Q: What does DFT (r2SCAN) give for W2Mo3Si3 in Ibam, orthorhombic?
A: The second-order elastic constant C11 is 477 GPa, the second-order elastic constant C12 is 193 GPa, the second-order elastic constant C13 is 162 GPa, the second-order elastic constant C22 is 481 GPa, the second-order elastic constant C23 is 166 GPa and the second-order elastic constant C33 is 434 GPa.

Q: What does DFT (r2SCAN) give for Sr2La4Mg2RuO12 in I4/mmm, tetragonal?
A: The second-order elastic constant C11 is 291 GPa, the second-order elastic constant C12 is 46.1 GPa, the second-order elastic constant C13 is 91.6 GPa, the second-order elastic constant C33 is 271 GPa, the second-order elastic constant C44 is 74.7 GPa and the second-order elastic constant C66 is 71.7 GPa.

Q: What does r²SCAN+U give for CuMn2Ti3(PO4)6 in P1, triclinic?
A: The second-order elastic constant C24 is 17.3 GPa, the second-order elastic constant C25 is 9.4 GPa, the second-order elastic constant C26 is 14.4 GPa, the second-order elastic constant C34 is 0.1 GPa, the second-order elastic constant C35 is -16.8 GPa and the second-order elastic constant C36 is -3.7 GPa.

Task: estimate the r²SCAN+rVV10 result for TcH3C2O2Cl2 in P-1, triclinic.
Answer: second-order elastic constant C11 37.8 GPa, second-order elastic constant C12 7.6 GPa, second-order elastic constant C13 8.1 GPa, second-order elastic constant C22 23.6 GPa, second-order elastic constant C23 6.2 GPa and second-order elastic constant C33 27.6 GPa

Task: estimate the DFT (r2SCAN) result for Y8PtSe4S3 in R-3m.
Answer: second-order elastic constant C11 139 GPa, second-order elastic constant C12 43.7 GPa, second-order elastic constant C13 56.5 GPa, second-order elastic constant C33 127 GPa, second-order elastic constant C44 62.2 GPa and second-order elastic constant C14 -22.0 GPa

Task: estimate the DFT (r2SCAN) result for LiSrB3S6 in Cc, monoclinic.
Answer: second-order elastic constant C46 3.9 GPa

Task: estimate the r²SCAN+rVV10 result for (ClO2)BF4 in Cc, monoclinic.
Answer: second-order elastic constant C11 35.5 GPa, second-order elastic constant C12 7.4 GPa, second-order elastic constant C13 22.1 GPa, second-order elastic constant C22 28.7 GPa, second-order elastic constant C23 10.5 GPa and second-order elastic constant C33 40.2 GPa

Task: estimate the DFT (r2SCAN) result for AcN2 in C2/c, monoclinic.
Answer: second-order elastic constant C46 23.6 GPa

Task: estimate the DFT (r2SCAN) result for lacroixite (NaAl(PO4)F).
Answer: second-order elastic constant C46 14.4 GPa

Q: What does DFT (r2SCAN) give for HfRhAl in P-62m?
A: The second-order elastic constant C11 is 240 GPa, the second-order elastic constant C12 is 124 GPa, the second-order elastic constant C13 is 153 GPa, the second-order elastic constant C33 is 176 GPa and the second-order elastic constant C44 is 86.3 GPa.

Task: estimate the DFT (r2SCAN) result for Ca2AgIn in Pmma, orthorhombic.
Answer: second-order elastic constant C44 28.9 GPa, second-order elastic constant C55 0.8 GPa and second-order elastic constant C66 33.2 GPa

Q: What does DFT (r2SCAN) give for Co5Ni in Cm, monoclinic?
A: The second-order elastic constant C11 is 382 GPa, the second-order elastic constant C12 is 141 GPa, the second-order elastic constant C13 is 141 GPa, the second-order elastic constant C22 is 378 GPa, the second-order elastic constant C23 is 179 GPa and the second-order elastic constant C33 is 344 GPa.

Task: estimate the DFT (r2SCAN) result for Pd2Au3In2 in C2/m, monoclinic.
Answer: second-order elastic constant C46 -2.1 GPa

Task: estimate the r²SCAN+rVV10 result for BiSbTe in Pnma, orthorhombic.
Answer: second-order elastic constant C11 42.4 GPa, second-order elastic constant C12 25.2 GPa, second-order elastic constant C13 14.3 GPa, second-order elastic constant C22 76.8 GPa, second-order elastic constant C23 19.6 GPa and second-order elastic constant C33 36.9 GPa

Q: What does r²SCAN+rVV10 give for Y7CoI12 in R-3, rhombohedral?
A: The second-order elastic constant C15 is -0.4 GPa.

Q: What does r²SCAN+rVV10 give for C5H11NNiO7S in P21?
A: The second-order elastic constant C46 is -2.2 GPa.

Task: estimate the DFT (r2SCAN) result for TiNi2 in I4/mmm, tetragonal (remark: elastically unstable).
Answer: second-order elastic constant C11 195 GPa, second-order elastic constant C12 231 GPa, second-order elastic constant C13 141 GPa, second-order elastic constant C33 295 GPa, second-order elastic constant C44 76.1 GPa and second-order elastic constant C66 121 GPa

Q: What does r²SCAN+rVV10 give for C14H18N12NiO8 in P-1, triclinic?
A: The second-order elastic constant C24 is -0.3 GPa, the second-order elastic constant C25 is -4.8 GPa, the second-order elastic constant C26 is -15.9 GPa, the second-order elastic constant C34 is -2.4 GPa, the second-order elastic constant C35 is 1.5 GPa and the second-order elastic constant C36 is 0.3 GPa.

Q: What does DFT (r2SCAN) give for SrCuScSe3 in Cmcm, orthorhombic?
A: The second-order elastic constant C44 is 8.5 GPa, the second-order elastic constant C55 is 33.9 GPa and the second-order elastic constant C66 is 43.7 GPa.

Q: What does DFT (r2SCAN) give for Mn2Pd4SnSb in R-3m, rhombohedral?
A: The second-order elastic constant C11 is 197 GPa, the second-order elastic constant C12 is 109 GPa, the second-order elastic constant C13 is 89.8 GPa, the second-order elastic constant C33 is 214 GPa, the second-order elastic constant C44 is 24.8 GPa and the second-order elastic constant C14 is -26.9 GPa.

Task: estimate the DFT (r2SCAN) result for Ca3Mg11 in Immm, orthorhombic.
Answer: second-order elastic constant C11 57.9 GPa, second-order elastic constant C12 23.2 GPa, second-order elastic constant C13 19.2 GPa, second-order elastic constant C22 35.6 GPa, second-order elastic constant C23 29.3 GPa and second-order elastic constant C33 41.4 GPa

Task: estimate the DFT (r2SCAN) result for SrRuSi in P4/nmm, tetragonal.
Answer: second-order elastic constant C11 144 GPa, second-order elastic constant C12 39.0 GPa, second-order elastic constant C13 11.0 GPa, second-order elastic constant C33 18.7 GPa, second-order elastic constant C44 16.9 GPa and second-order elastic constant C66 68.4 GPa

Task: estimate the r²SCAN+rVV10 result for Ba2AuBi2 in C2/m, monoclinic.
Answer: second-order elastic constant C44 25.5 GPa, second-order elastic constant C55 25.0 GPa, second-order elastic constant C66 13.2 GPa, second-order elastic constant C15 -7.7 GPa, second-order elastic constant C25 -2.1 GPa and second-order elastic constant C35 -3.0 GPa

Q: What does DFT (r2SCAN) give for Sc2HfGa6 in P6/mmm, hexagonal?
A: The second-order elastic constant C11 is 180 GPa, the second-order elastic constant C12 is 60.4 GPa, the second-order elastic constant C13 is 81.9 GPa, the second-order elastic constant C33 is 116 GPa and the second-order elastic constant C44 is 84.3 GPa.

Task: estimate the r²SCAN+rVV10 result for Rb2AgI3 in Pnma, orthorhombic.
Answer: second-order elastic constant C11 19.7 GPa, second-order elastic constant C12 13.3 GPa, second-order elastic constant C13 10.9 GPa, second-order elastic constant C22 23.5 GPa, second-order elastic constant C23 9.5 GPa and second-order elastic constant C33 24.7 GPa

Task: estimate the DFT (r2SCAN) result for Hf3Mn2Si4 in C2/m, monoclinic.
Answer: second-order elastic constant C11 183 GPa, second-order elastic constant C12 118 GPa, second-order elastic constant C13 60.7 GPa, second-order elastic constant C22 219 GPa, second-order elastic constant C23 78.7 GPa and second-order elastic constant C33 292 GPa

Task: estimate the DFT (r2SCAN) result for Nb2Pd8Pt in C2/m.
Answer: second-order elastic constant C11 313 GPa, second-order elastic constant C12 179 GPa, second-order elastic constant C13 127 GPa, second-order elastic constant C22 281 GPa, second-order elastic constant C23 165 GPa and second-order elastic constant C33 322 GPa

Task: estimate the DFT (r2SCAN) result for SrCaN4 in C2, monoclinic.
Answer: second-order elastic constant C46 12.0 GPa

Q: What does r²SCAN+rVV10 give for La4ZrN4 in R-3m, rhombohedral (remark: elastically unstable)?
A: The second-order elastic constant C11 is 178 GPa, the second-order elastic constant C12 is 52.4 GPa, the second-order elastic constant C13 is 50.5 GPa, the second-order elastic constant C33 is 141 GPa, the second-order elastic constant C44 is -16.0 GPa and the second-order elastic constant C14 is 0.2 GPa.

Task: estimate the DFT (r2SCAN) result for ZrTaN in P4/nmm, tetragonal.
Answer: second-order elastic constant C11 316 GPa, second-order elastic constant C12 163 GPa, second-order elastic constant C13 164 GPa, second-order elastic constant C33 432 GPa, second-order elastic constant C44 111 GPa and second-order elastic constant C66 137 GPa

Q: What does DFT (r2SCAN) give for Ca2MnS3 in Pnma, orthorhombic?
A: The second-order elastic constant C11 is 83.1 GPa, the second-order elastic constant C12 is 44.6 GPa, the second-order elastic constant C13 is 42.5 GPa, the second-order elastic constant C22 is 106 GPa, the second-order elastic constant C23 is 28.6 GPa and the second-order elastic constant C33 is 81.4 GPa.

Q: What does DFT (r2SCAN) give for ScB2C in Pbam, orthorhombic?
A: The second-order elastic constant C11 is 510 GPa, the second-order elastic constant C12 is 137 GPa, the second-order elastic constant C13 is 47.3 GPa, the second-order elastic constant C22 is 638 GPa, the second-order elastic constant C23 is 48.6 GPa and the second-order elastic constant C33 is 308 GPa.